Simulation summary

[HSE06 hybrid DFT] α-aluminum oxide, C_O-La_Al complex, defect charge -1, electron spin 1/2, point symmetry ~C1: total spin-up minus spin-down population of the Al atoms = 0.03 electrons, total spin-up minus spin-down population of the C atoms = 0.74 electrons, total spin-up minus spin-down population of the La atoms = 0.09 electrons, total spin-up minus spin-down population of the O atoms = 0.14 electrons